| Compound | Symmetry | System | Method | Remark | Result |
|---|---|---|---|---|---|
| hafnium oxide (HfO₂) | Pca2₁ | manganese dopant on a hafnium site | r²SCAN with HSE06 band edges | less sure for a partly filled d or f shell; the host's gap may be too narrow; this method missed its lab check | acceptor ionization energy (-1/0) 2.22 eV; trap depth E_c − E_t (-1/0) 3.86 eV; trap level E_t − E_v (-2/-1) 3.00 eV; trap depth E_c − E_t (-2/-1) 3.09 eV |
| gaseous Cu(acac)2 | - | name: bis(acetylacetonato)copper | r²SCAN-D4//ωB97X-D3(BJ) | not checked against measurements; a ground state's spin is unsure | adiabatic ionization potential 7.58 eV |
| the second intermediate in the aqueous cleavage of the Si-Ge bond of Si(GeH3)2F-GeH3 (a cluster model of SiGe) by water | - | 3 further explicit waters, in pure water, associative path; at this point: with the bond broken and a new group on the center | ωB97M-V/SMD//B3LYP-D4 | - | net atomic charge of the silicon centre from intrinsic atomic orbitals 1.17 e; partial charge on the leaving germanium from intrinsic atomic orbital analysis -0.32 e; WBI of the newly formed Si–O bond 0.78 |
| bare a-InGaZnO₄ | - | F atom (bonded to B; one of 2 alike) of intact adsorbed BF3, coverage 0.86 × 10¹⁴ cm⁻² | r²SCAN ΔSCF on r²SCAN+rVV10 geometries | not checked against measurements; one small patch, and a learned potential made the glass | ΔBE(F 1s) vs. F bonded to B in BF₃(g) -3.08 eV; initial-state part of BE(F 1s) − BE(1s of B-bonded F in BF₃ gas) -1.62 eV; final-state component ΔE_final of the F 1s shift from F bonded to B in BF₃ gas -1.46 eV |
| gaseous Nb(SH) | - | name: (sulfanyl)niobium | B2GP-PLYP-D3(BJ)//ωB97X-D3(BJ) | not checked against measurements; a ground state's spin is unsure; spin-contaminated | electron affinity (adiabatic) 0.84 eV; negative-ion vertical detachment energy 0.86 eV |
| interstitial N₂ in amorphous InGaZnO_x (In:Ga:Zn = 4:1:1) | - | relative to N₂ gas with E_F at the conduction band minimum, for a void-adjacent site whose q = 0 configuration is N₂ bound end-on to In at 2.41 Å, distal N not metal-bound | HISS | a learned potential made the glass; not checked against measurements; without dispersion; one site in one model | energy of formation for charge state 0 0.80 eV |
| MgO(111) (hydroxylated, initial bridging OH: 13.1 nm⁻², OH replaced by Cl: 6.6 nm⁻²) | - | reaction OH(surface) + HCl(g) → Cl(surface) + H2O(g), 0.92 nm^2 surface supercell | RPBE//r²SCAN+rVV10 | not checked against measurements | cumulative average reaction energy up to this coverage, starting from zero 0.28 eV; coverage-averaged reaction energy, 3.3 nm⁻² → this coverage 0.67 eV |
| dinickel silicide (Ni₂Si) | Pnma | 0.2 at% Ni above stoichiometry | RPBE + dilute-defect thermodynamics | the same calculation in r2SCAN missed its lab check on diffusion in compounds | Q_eff (Ni vacancy, ∥ c, 300 °C), formation plus migration 2.04 eV; Arrhenius activation energy of D_c for the Si antisite-vacancy pair at 300 °C, including defect formation and migration 5.12 eV; effective activation energy of Ni interstitial diffusion along the c axis at 300 °C (formation + migration) 3.01 eV; effective activation energy of Si interstitial diffusion along the c axis at 300 °C (formation + migration) 5.16 eV |
| gas-phase dissociation Ru(CO)4(SMe2)⁻ (in loosely held pieces) → Ru(CO)4⁻ + Me2S | - | - | ωB97M-V//ωB97X-D3(BJ) | not checked against measurements | dissociation energy at 0 K 0.27 eV |
| tantalum disilicide (TaSi₂) | P6₂22 | Zr substituting for Ta at the (0001) stacking fault, displacement vector 1/6[21̄1̄0] | PBEsol on r²SCAN geometries | not checked against measurements | segregation energy at the site closest to the fault plane (negative = bound) -0.009 eV |
| rutile germanium dioxide | - | titanium–vacancy pair moving on the germanium sublattice, path: the lowest for long-range travel along one line, charge -4 | DFT (r2SCAN) | a rival form or path lies close; not checked against measurements | migration volume ΔV_m = ∂E_m/∂P 2.8 Å³; dE_m/dε for in-plane biaxial strain, (001) plane (ε > 0 in tension) -40 meV/%; min. dE_m/dε over orientations (uniaxial stress ∥ [100], tensile ε > 0) -129 meV/%; maximum strain derivative of the migration barrier over orientations, uniaxial stress along [100] (tensile strain positive) 108 meV/% |
| TS of the silylation MoCl₄(g) + SiH₄(g) → Mo(SiH₃)Cl₃(g) + HCl(g) | - | triplet channel | ωB97X-D3(BJ) | - | magnitude of ν_imag 796 cm⁻¹; internuclear distance R(Mo–H) of the additional bond between the two reactant fragments 1.84 Å; order of the additional molybdenum-hydrogen bond between the two reacting species from Mayer analysis 0.28; Hirshfeld partial charge summed over the first reactant's atoms -0.11 e; sum of atomic spin populations over the first reactant 1.97 |